Calculated properties

With r²SCAN+rVV10, we obtain for the etch step (*Si)2SiBr2 + Br2(g) → (*Si)SiBr3 + *SiBr (Br2 breaking the Si-Si back bond; once the site has reacted with 1 Br2) on Si(100)-(2×1):Br with one Br on each dimer atom (1.18 nm² cell) (remark: includes the strain of a crowded layer; one ligand starts as a bridge to another atom; other bonds change too; the saddle covers only a later part of the step) a Si-Br distance at the transition state (a bond that the reaction forms, shorter of two) of 3.30 Å, a Si-Br distance at the transition state (a bond that the reaction forms, longer of two) of 5.02 Å, a Br-Br distance at the transition state (a bond that the reaction breaks) of 2.34 Å, a Si-Si distance at the transition state (a bond that the reaction breaks) of 2.54 Å and a lower bound on the transition state's imaginary frequency of 49 cm-1.